## Ge₃Lu₂O₉ [P2₁3, no. 198], compare: mixture
DFT (PBEsol) results
V_0 (PBEsol): 15.19 Å³ per atom
PBEsol formation enthalpy ΔH_f at 0 K: -2.391 eV per atom

## BiO₃Tb [R3̄, no. 148]
hybrid DFT (HSE06) results
remark: with spin-orbit coupling
decomposition energy (negative if stable): 97 meV atom⁻¹

## La₂Pd₃Si₅ [Ibam, no. 72]
DFT (r2SCAN) results
D_calc: 6.77 g/cc
decomposition energy (negative if stable): -30 meV atom⁻¹
E_coh: 5.22 eV per atom
D(E_F): 0.26 per eV per atom

## HfN₃ScZr(105) surface [Imm2, no. 44]
DFT (r2SCAN) results
γ_surf: 1.96 J/m²

## MnO₆PdPt₂ [Cmmm, no. 65], temperature: 300
Boltzmann equation in PET-OMat, on a structure that the potential relaxed and DFT didn't results
remark: without scattering by spins
b-axis lattice thermal conductivity at 300 K (machine-learned interatomic potential, phonon BTE): 19.39 W/(m K)
c-axis κ_lat at 300 K from Boltzmann transport with a machine-learned force field: 45.03 W/(m K)

## BiO₄Re(100) surface [Cmcm, no. 63]
DFT (r2SCAN) results
WF: 3.50 eV

## AlCo₃Cu₄O₈ [P6₃/mmc, no. 194]
r²SCAN+U results
volume: 9.9 Å³ per atom

## K₂MgSb [P4/nmm, no. 129]
r²SCAN, from the optical spectrum results
plasma frequency of the Drude term: 1.97 eV

## AgP₂ [P2₁/c, no. 14]
r²SCAN+rVV10 results
D_calc: 4.94 g/cc
decomposition energy (negative if stable): 13 meV atom⁻¹
E_coh: 3.45 eV per atom

## BiCdSc [P4/nmm, no. 129]
rev-vdW-DF2 results
D_calc: 8.07 g/cc
decomposition energy (negative if stable): 110 meV atom⁻¹
D(E_F): 0.40 per eV per atom

## CdHgZn [I4mm, no. 107]
DFT (r2SCAN) results
net spin moment: 0.00 μ_B/atom

## Al₁₀Ga₃HfScZn [P4mm, no. 99]
DFT (PBEsol) results
G: 47 GPa
Young modulus: 121 GPa

## Cr₄La₃O₁₆Y [P1, no. 1]
r²SCAN+U results
volume: 13.4 Å³ per atom

## Sr2YbMgSi2O8 [P21/c]
hybrid DFT (HSE06) results
calculated minimum direct energy gap: 2.85 eV

## hexagonal Gd₂O₃
Boltzmann equation in r²SCAN results
off-diagonal share of the lattice thermal conductivity at 300 K from r2SCAN Boltzmann transport: 5.00 %
average phonon broadening relative to mode frequency at 300 K from the BTE with the r2SCAN functional: 3.20 %

## O₆UW [R3̄, no. 148]
r²SCAN+U results
remark: without LO-TO splitting
top zone-centre optical mode: 956 1/cm

## CrTiNbO6 [P3], (01-11) surface
DFT (r2SCAN) results
γ_surf: 1.20 J/m²

## CdCu₂SSe₃Si [Cm, no. 8]
DFT (r2SCAN) results
formation energy per atom: -0.51 eV per atom

## InLiS₄Sc₂ [R3̄m, no. 166]
DFT (r2SCAN) results
calculated minimum direct energy gap: 2.01 eV

## half-Heusler RhSbTh, temperature: 900, bands: hse06, carriers: holes, doping: 19
perturbation theory (r²SCAN) results
high-frequency dielectric constant ε_∞ used in the AMSET calculation: 18.0

## InS [C2/m]
DFT (r2SCAN) results
incompressibility: 19 GPa

## Cs₂HgSe₄Si [Fddd, no. 70]
DFT (r2SCAN) results
net spin moment: 0.00 μ_B/atom

## MgNiO₂ [R3̄m, no. 166], temperature: 300, mass of: Mg, mass: 58.7
Boltzmann equation in r²SCAN+U, with Mg's mass set to 58.7 results
remark: without scattering by spins
κ_ph along b (300 K, Peierls–Boltzmann equation, r²SCAN+U, mass substitution on one element): 25.20 W/(m K)
c-axis lattice thermal conductivity at 300 K from the Boltzmann transport equation in r2SCAN+U with the atomic mass of one element modified: 26.22 W/(m K)

## Cu₅Te₄ [P4mm, no. 99], start: r²SCAN
G0W0 from r²SCAN results
G0W0 electron lifetime at 2 eV: 11.6 fs
G₀W₀ IMFP for 2 eV electrons: 6.8 nm
inelastic lifetime τ of 2 eV holes in the G0W0 approximation: 4.4 fs
hole λ_inel (2 eV, G₀W₀): 0.8 nm
G₀W₀ IMFP for 5 eV electrons: 1.4 nm

## Li4La5Se7 [P-3m1], spin-orbit: if heavy
phonons alone in r²SCAN, at 300 K results
ρ_ph(300 K) from r2SCAN with any SOC correction: 66.29 uOhm cm
r2SCAN electron mean free path at 300 K, including any spin-orbit correction: 3.8 nm

## NOP [Ima2, no. 46]
DFT (r2SCAN) results
volume: 13.2 Å³ per atom

## Ti3TaFe2NiIrAs4 [P2]
hybrid DFT (HSE06) results
calculated minimum direct energy gap: 1.70 eV

## Mg₂Sb₂Te₅ [P3̄m1, no. 164], temperature: 900, bands: hse06, carriers: holes, doping: 19
perturbation theory (r²SCAN) results
high-frequency dielectric constant ε_∞ used in the AMSET calculation: 15.7

## wurtzite AsB [P6₃mc, no. 186], temperature: 300
DFT (r2SCAN) results
lattice thermal conductivity along the most conductive direction at 300 K (BTE, r2SCAN): 1165.18 W/(m K)
isotropic average of the lattice thermal conductivity tensor at 300 K without isotopic disorder (phonon Boltzmann equation, r2SCAN meta-GGA): 1236.05 W/(m K)
four-phonon contribution to the total scattering rate of heat-carrying phonons at 300 K (BTE, r2SCAN): 24.6 %
phonon mean free path at 50% cumulative lattice thermal conductivity at 300 K (BTE, r2SCAN): 1044.5 nm
κ_ph,a (300 K, r2SCAN BTE): 1165.18 W/(m K)
lattice thermal cond. κ_latt ∥ b (T = 300 K, r2SCAN, Boltzmann eq.): 1165.18 W/(m K)
experimental value: AsB (zincblende, F-43m): thermal conductivity 1300 W/(m K) (single crystal, 298 K)

## AlAuCdCs₂P₄Si [P2, no. 3]
r²SCANh results
calculated minimum direct energy gap: 2.16 eV
D_calc: 4.46 g/cc

## O₂Si [Ibam, no. 72]
a fit to the RPA's screening (on r²SCAN's bands) results
screening parameter: 1.38 Å⁻¹

## GeI₂Sr₂ [C2/m, no. 12], temperature: 600, bands: hse06, doping: 19
Boltzmann transport with scattering in proportion to the density of states (r²SCAN's bands fitted to HSE06's, with spin-orbit coupling) results
Seebeck coefficient at 600 K and an electron concentration of 10¹⁹ cm⁻³ (scattering rate proportional to the DOS): -309 μV K⁻¹
thermopower at 600 K for 10¹⁹ cm⁻³ hole doping with a scattering rate proportional to the density of states: 307 μV K⁻¹